DFT results

According to r²SCAN+rVV10//rev-vdW-DF2, the reaction SiCl4* → SiCl3* + Cl* on Si-terminated TaSi2(10-12) precovered with 15.7 F per nm² (1.53 nm² cell) (remark: the same calculation in rev-vdW-DF2 missed its lab check on clean surfaces' barriers; the layer has a lower arrangement that the search missed; the barrier may be far too high, as the path may not begin at the reactant's lowest pose; the surface itself rearranges; counts from the reactant's rearranged layer; the top may be too high, as its layer is in a higher form than the reactant's; the search may have missed a lower arrangement of the layer; may include a further rebuilding of the surface; it binds differently on the clean surface) has a ΔETS relative to the clean surface (gas-phase reference for both) of 1.61 eV.

At the HSE06 on r²SCAN geometries level, an In atom (bonded to 6 O; 3.28 Å from the defect) at an O vacancy holding two H (charge +2; as one H on metal and a hydroxyl; the missing O was bonded to 3 Ga; nearest metals Ga at 2.0 Å, Ga at 2.1 Å, Ga at 2.3 Å, Ga at 2.8 Å and Ga at 3.1 Å) in amorphous ternary oxide containing indium and gallium in a mole ratio of 1 to 2 (remark: such values missed their lab check, which had only other elements; a learned potential made the glass) shows a C_Q(¹¹⁵In) of 268 MHz.

At the hybrid DFT (HSE06) level, substitutional Cr on the Al site (CrAl) in w-aluminum nitride (net charge: -1, number of unpaired electrons: 4) shows a dNN(Cr–N) of 2.02 Å, a k_stretch(Cr–N) for the nearest N of 8.9 eV/Å², a Cr–N distance (2nd to 4th nearest N atoms) of 2.06 Å and a k_stretch(Cr–N) for the 2nd–4th closest N atoms to Cr of 4.9 eV/Å².

At the rev-vdW-DF2 level, the band of the O-H stretch of OH bonded to Si (one mode per cell) at the reacting site before the step O-SiMe3* + ZnEt2 → O-ZnEt* + SiMe3Et (earlier: SiMe3(NMe2) binds at O-H and loses NMe2 as HNMe2) on low-cristobalite SiO2(101) (single-silanol coverage: 4.9 nm⁻²) (A_cell = 1.6 nm²) shows an average length of the stretching bonds of 0.974 Å.

At the PBEsol ΔSCF on r²SCAN+rVV10 geometries level, an N atom (in C4H12NSi; bonded to 2 C and Si, and to Hf of the surface) of the adsorbed product of the step O-H* + SiH2(NEt2)2 → O-SiH2(NEt2)* + HNEt2 on hydroxylated m-HfO2(-111) termination (per nm²: 2.3 terminal OH, 2.3 μ-OH, 2.3 H2O) (coverage = 0.76/nm2) (remark: its lab check passed, but had no case like this; the product may have lower forms) shows a BE(N 1s) relative to E_vac of the surface prior to adsorption (single-line experimental calibration) of 403.63 eV.

According to HSE06 (partly with r²SCAN force constants) + T-matrix and Boltzmann transport, Na on Ga's site in wurtzite GaN (space group P63mc) (charge +1, 3 unpaired electrons, no free-carrier scattering, averaged over directions) (remark: the same calculation in r2SCAN missed its lab check on dopants that give free carriers; the defect's scattering is probably a little low; leaves out scattering by the defect's spin or reorientation; the change in the bonds probably reaches beyond the atoms calculated; rough, as it's largely extrapolated to long waves; from a small supercell, whose images affect the defect strongly) has a phonon heat conductivity for 1 × 10²¹ defects per cubic centimeter at room temperature of 25.4 W/(m K).

According to hybrid DFT (HSE06), a vacant O site paired with substitutional Sr on the Hf site (VO–SrHf) in ordered Hf0.5Zr0.5O2 (space group Pc, no. 7) (polar orthorhombic phase, Hf and Zr in alternate (001) planes, charge +1, spin 1/2, on the O site with 2 Hf and 1 Zr at a mean 2.11 Å, about C1 symmetry, nucleus: Hf with 7 O at 2.09 to 2.23 Å, 3.81 Å from the atom with the most spin) (remark: this charge is never the stable one) has a net spin within the atom's Voronoi cell of 0.000 electrons and an integrated d spin density inside the atomic PAW sphere of -0.001 electrons.

At the r²SCAN+rVV10 on r²SCAN geometries level, an additional gallium atom in the amorphous LaAlO3 matrix (averaged over the lowest-energy site in each cell) (remark: not checked against measurements; a learned potential made the glass) shows a (3+/1+) transition level above the valence band of 2.32 eV.

At the r²SCAN with HSE06 band edges + a polaron self-interaction correction level, substitutional B on the Si site (BSi) in zircon (ZrSiO4) (remark: a charge may not be stable; this method missed its lab check on levels) shows a zero-phonon line energy E_ZPL for capture of an electron by the defect with charge 0 of 5.00 eV, a Franck–Condon shift for electron capture at charge 0 of 1.23 eV, an average phonon energy for electron capture in charge state 0 of 75 meV, a Huang–Rhys factor S (lower bound, electron capture, q = 0) of 16.4, a classical barrier for electron capture by multiphonon emission at a center of charge 0 of 2.90 eV and a full width at half maximum of the emission band at room temperature for electron capture at charge 0 of 0.75 eV.

At the hybrid DFT (HSE06) level, substitutional Be on the Ga site paired with substitutional Al on the Ga site (BeGa–AlGa) in monoclinic gallium(III) oxide (charge +1, spin 1, on the Ga site with 4 O at a mean 1.84 Å and the Ga site with 6 O at a mean 2.00 Å, about C1 symmetry, nucleus: O with 1 Be at 1.80 Å and 2 Ga at 2.16 to 2.18 Å, with the most spin) shows an atomic p spin population ρp (PAW sphere) of 0.736 electrons.

At the rev-vdW-DF2 level, a 4-atom Ir cluster on fluorinated α-Al2O3(0001), with 15.3 bridging F per nm² (unreacted with the surface) (remark: the same calculation in r2SCAN+rVV10 missed its lab check) shows an E_upright/heaped − E_flat of -0.06 eV.

At the RPBE//rev-vdW-DF2 level, the reaction TiCpCl3(g) + 7/4 Si2H6(g) → TiSi2(s) + 3/2 SiCl2(g) + 5/2 C2H2(g) + 21/4 H2(g) (remark: this method missed its lab check, putting depositions too far uphill) shows a ΔEel for the reaction of 7.35 eV, a Gibbs reaction energy at 200 °C, all gases at 1 bar each of 2.80 eV, a Gibbs reaction energy at 300 °C, all gases at 1 bar each of 1.97 eV and a Gibbs reaction energy at 400 °C, all gases at 1 bar each of 1.12 eV.

According to PBEsol ΔSCF on r²SCAN geometries, substitutional Pt paired with substitutional Ga (PtSi–GaSi) in c-silicon (charge -1, atom: Ga with 3 Si at 2.39 to 2.41 Å and 1 Pt at 2.49 Å, part of the defect) (remark: such values missed their lab check, which had only other elements; the ground state's spin is unsure; one k-point can split like atoms by about 0.3 eV) has a Ga 2p binding energy minus that of gallium substituting for silicon in charge state -1 of 0.29 eV.

According to rev-vdW-DF2, B_ad on ScSi(010) (Sc termination) (with c < a < b, 1.7 boron atoms per square nanometre, most stable binding site) has a greatest distance moved by a host atom of 0.43 Å and an energy cost of distorting the host lattice of 1.24 eV.

According to transition-state theory on RPBE with r²SCAN+rVV10's prefactor, a single Pt adatom on Al(111) under 3% of biaxial compression (remark: not checked against measurements) has a per-path rate constant for hopping in the lowest-barrier direction at 25 °C of 3.2e+10 s⁻¹ and a per-path rate constant for hopping in the lowest-barrier direction at 100 °C of 7.7e+10 s⁻¹.

According to DD-r²SCAN, substitutional S paired with substitutional Ga (SGe–GaGe) in α-germanium (spin state with total moment 0 μB for defect charge +1 and 1 μB for defect charge 0) (remark: depends on the cell's size; such barriers missed their lab check, and real ones can be far lower) has an electron capture barrier from Marcus theory (initial charge state +1) of 0.29 eV, a classical barrier for hole capture at charge state 0 (configuration-coordinate diagram) of 0.94 eV and a nonradiative hole capture barrier in the Marcus approximation, charge state 0 before capture of 1.60 eV.